## Rh2P–CdSe (10-10) interface
DFT-r2SCAN results
interfacial energy σ: 1.36 J/m^2

## Li3NbO4 (100) covered by CaSe (100)
r2SCAN+rVV10 with HSE06 band edges results
barrier height for holes going from CaSe to Li3NbO4: 2.97 eV
barrier height for electrons going from Li3NbO4 to CaSe: 0.33 eV

## Sn (100) bonded to CaZrO3 (001)
r2SCAN+rVV10 results
remark: this method failed a lab check: a work of adhesion's change between two substrates
reversible work per unit area to separate the interface into two free surfaces: 0.77 J/m^2
work of adhesion W_ad (at most 2γ_metal): 0.77 J/m^2
contact angle: 73 degrees

## HgCdO2 (11-1) covered by LaCuO2 (01-12)
r2SCAN+rVV10 with HSE06 band edges results
barrier height for holes going from LaCuO2 to HgCdO2: 0.73 eV
barrier height for electrons going from HgCdO2 to LaCuO2: 2.69 eV

## 2D heterostructure HfNI/PtSe2
r2SCAN+rVV10 with HSE06 band edges results
barrier height for electrons going from PtSe2 to HfNI: 0.183 eV

## AlAs0.125Sb0.875/In0.0625Al0.875Ga0.0625Sb on Al0.75Ga0.25Sb(001)
HSE06+SOC results
barrier height for electrons going from AlAs0.125Sb0.875 to In0.0625Al0.875Ga0.0625Sb: 0.101 eV
barrier height for holes going from AlAs0.125Sb0.875 to In0.0625Al0.875Ga0.0625Sb: -0.107 eV
calculated band gap E_g of AlAs0.125Sb0.875: 1.443 eV
calculated band gap E_g of In0.0625Al0.875Ga0.0625Sb: 1.437 eV

## GaSb (110) covered by Sr2NBr (10-14)
r2SCAN+rVV10 with HSE06 band edges results
barrier height for holes going from Sr2NBr to GaSb: -0.98 eV
barrier height for electrons going from GaSb to Sr2NBr: 1.28 eV

## Mg3NF3 (100) covered by BaF2 (110)
r2SCAN+rVV10 with HSE06 band edges results
barrier height for holes going from BaF2 to Mg3NF3: -4.00 eV
barrier height for electrons going from Mg3NF3 to BaF2: -0.65 eV

## LaAsTe (101)/SrCuAs (10-10) interface
r2SCAN+rVV10 results
work per unit area to separate the interface into two free surfaces: 0.71 J/m^2
shortest interatomic distance across the interface: 2.39 Å
interfacial dipole shift: 0.27 eV

## TaAs2 (20-1)/Na4OI2 (001) interface
r2SCAN+rVV10 results
shortest interatomic distance across the interface: 3.56 Å
interfacial dipole shift: 0.91 eV

## TiNi–InAlAs2 (110) interface
DFT-r2SCAN results
interfacial energy σ: 0.21 J/m^2

## GaSb (110) covered by InGaSb2 (100) [zincblende (110)]
r2SCAN+rVV10 results
remark: not checked against measurements
barrier height for holes going from InGaSb2 to GaSb: 0.08 eV
barrier height for electrons going from GaSb to InGaSb2: -0.36 eV

## Ta2C (01-11)/NiAl (110) interface
r2SCAN+rVV10 results
work per unit area to separate the interface into two free surfaces: 3.29 J/m^2
shortest interatomic distance across the interface: 2.00 Å
ΔΦ (Ta2C relative to NiAl): -0.41 eV

## NbCr2–3C-SiC (100) interface
DFT-r2SCAN results
interfacial energy σ: 1.94 J/m^2

## GaSb/AlSb0.875As0.125 heterojunction grown on InAs(110)
HSE06+SOC results
barrier height for electrons going from GaSb to AlSb0.875As0.125: 0.338 eV
barrier height for holes going from GaSb to AlSb0.875As0.125: 0.531 eV
calculated band gap E_g of GaSb: 0.619 eV
calculated band gap E_g of AlSb0.875As0.125: 1.487 eV

## Al4CO4 (110)/La2O2S (0001) interface
r2SCAN+rVV10 results
work per unit area to separate the interface into two free surfaces: 1.58 J/m^2
shortest interatomic distance across the interface: 1.79 Å
interfacial dipole shift: 1.47 eV